CdMg3Se3Te in R3m; HSE06 hybrid DFT; formation energy -1.16 eV per atom
BSbO$_{4}$ in F$\bar{4}$3m, cubic; GGA-PBEsol; mean electron effective mass 0.50 electron masses